At the r²SCAN level, LaCu10Ag (space group Pmmm) shows a mean atomic volume of 14.4 Å^3/atom.

According to r²SCAN, intermetallic Sc3CoIr2 (space group P-3m1) has a C11 of 252 GPa, a C12 of 102 GPa, a C13 of 98.8 GPa, a C33 of 253 GPa, a C44 of 71.4 GPa and a C14 of -4.2 GPa.

According to r2SCAN+U+rVV10 shifted to the HSE06 gap, the thallium titanium vanadium chloride TlTiVCl6 (space group C2/c) has a refractive index n (λ → ∞) of 1.88, an electronic contribution to the dielectric constant of 3.52, an index of refraction at 589 nm of 1.99, a Δn (long-wavelength limit) of 0.023, a double refraction for 589 nm light of 0.106 and a direct absorption edge (α = 1 μm⁻¹) of 2.28 eV.

At the r²SCAN level, KYb(NH2)4 (space group C2/c) shows a m* of holes at 13° from the a-axis of 7.3 m_e, a hole effective mass mh* at 13° from the (001) normal of 27 m_e and an effective mass of holes in the b direction of 30 m_e.

At the r2SCAN+rVV10 level, the potassium indium bismuth oxide K2InBiO (space group P21/m) shows a minimum indium–oxygen bond distance d_min of 2.04 Å, a minimum potassium–oxygen bond distance d_min of 2.53 Å and a minimum indium–bismuth bond distance d_min of 2.92 Å.

At the r²SCAN level, Ba3Sr4Au4 (space group Immm) shows a ΔHf of -0.57 eV/atom.

According to r²SCAN, the vanadium iridium arsenide V6IrAs (space group Pm-3) has a g(EF) of 1.04 per eV per atom.

According to r²SCAN, Nb5Rh6Sn (space group Cmmm) has a mean atomic volume of 15.8 Å^3/atom.

According to r²SCAN, the calcium zinc indium germanide Ca3ZnIn3Ge2 (space group P-62m) (remark: metallic, and in good metals electrons carry most of the heat) has a bulk modulus divided by modulus of rigidity of 1.58, a longitudinal elastic wave velocity (vl) of 4.31 km/s, a transverse sound velocity of 2.52 km/s, a mean sound speed of 2.80 km/s, a Debye temperature (ΘD) of 290 K and a minimum lattice contribution to the thermal conductivity of 0.63 W/(m·K).

At the r2SCAN+rVV10 level, the potassium magnesium uranium sulfide K2MgUS4 (space group P2/m) shows an average electron effective mass of 3.40 m_e.

According to r2SCAN+rVV10, the chromium titanium telluride Cr2TiTe6 (space group C2/m) has a B0 of 33 GPa.

At the r²SCAN level, FeAl2S4 (space group I-4) shows a principal EFG component Vzz at the Fe site of -14.9 ×10²¹ V/m², an iron electric field gradient (EFG) asymmetry parameter of 0.45, a principal EFG component Vzz at the S site of -6.76 ×10²¹ V/m², a sulfur electric field gradient (EFG) asymmetry parameter of 0.45, a size of the S NMR quadrupolar coupling CQ of 11.3 MHz and a S NQR frequency ν_NQR (highest line) of 5.86 MHz.